Calculated properties

r²SCAN run on Fe7Ni (Im-3m) finished: field gradient Vzz (Ni) = 0.00 ×10²¹ V/m²
r²SCAN run on FrLiZnS2 (I-4m2) finished: field gradient Vzz (Fr) = -12.8 ×10²¹ V/m², field gradient's asymmetry (Fr) = 0.00, field gradient Vzz (Li) = -0.011 ×10²¹ V/m², field gradient's asymmetry (Li) = 0.00, quadrupole coupling size (Li) = 0.010 MHz, highest NQR line (Li) = 0.005 MHz
r²SCAN run on TlAgCeF6 (P-31c) finished: field gradient Vzz (F) = -2.74 ×10²¹ V/m², field gradient's asymmetry (F) = 0.26
r²SCAN run on FeGa2S4 (I-42m) finished: field gradient Vzz (Fe) = 13.3 ×10²¹ V/m², field gradient's asymmetry (Fe) = 0.01, field gradient Vzz (Ga) = 0.184 ×10²¹ V/m², field gradient's asymmetry (Ga) = 0.07, quadrupole coupling size (Ga) = 0.762 MHz, highest NQR line (Ga) = 0.381 MHz
r²SCAN run on YNiCuGa2 (I-4m2) finished: field gradient Vzz (Cu) = 0.46 ×10²¹ V/m², field gradient's asymmetry (Cu) = 0.00, quadrupole coupling size (Cu) = 2.45 MHz, highest NQR line (Cu) = 1.23 MHz, field gradient Vzz (Ga) = 3.75 ×10²¹ V/m², field gradient's asymmetry (Ga) = 0.65
r²SCAN run on MgCu5Zn7 (Imm2) finished: field gradient Vzz (Mg) = -0.11 ×10²¹ V/m², field gradient's asymmetry (Mg) = 0.05, quadrupole coupling size (Mg) = 0.549 MHz, highest NQR line (Mg) = 0.165 MHz
r2SCAN+U run on La2CoGeO6 (R-3) finished: field gradient Vzz (La) = 9.82 ×10²¹ V/m², field gradient's asymmetry (La) = 0.00, quadrupole coupling size (La) = 48.9 MHz, highest NQR line (La) = 10.5 MHz, field gradient Vzz (Co) = 10.2 ×10²¹ V/m², field gradient's asymmetry (Co) = 0.02
r2SCAN+rVV10 run on K2PuHfTe4 (P2/m) finished: field gradient Vzz (Hf) = -6.00 ×10²¹ V/m², field gradient's asymmetry (Hf) = 0.44, quadrupole coupling size (Hf) = 489 MHz, highest NQR line (Hf) = 103 MHz
r²SCAN run on Si64Se (P-43m) finished: field gradient Vzz (Se) = 0.00 ×10²¹ V/m²
r²SCAN run on ScMgZn (P6_3/mmc) finished: field gradient Vzz (Sc) = -0.58 ×10²¹ V/m², field gradient's asymmetry (Sc) = 0.00, quadrupole coupling size (Sc) = 3.11 MHz, highest NQR line (Sc) = 0.665 MHz, field gradient Vzz (Mg) = 0.06 ×10²¹ V/m², field gradient's asymmetry (Mg) = 0.00
r²SCAN run on CaCuSb (P6_3/mmc) finished: field gradient Vzz (Ca) = -0.15 ×10²¹ V/m², field gradient's asymmetry (Ca) = 0.00, quadrupole coupling size (Ca) = 0.148 MHz, highest NQR line (Ca) = 0.032 MHz, field gradient Vzz (Cu) = 7.25 ×10²¹ V/m², field gradient's asymmetry (Cu) = 0.00
r²SCAN run on BaCaLa2Ru (P4/mmm) finished: field gradient Vzz (Ru) = -12.4 ×10²¹ V/m², field gradient's asymmetry (Ru) = 0.00, quadrupole coupling size (Ru) = 138 MHz, highest NQR line (Ru) = 41.5 MHz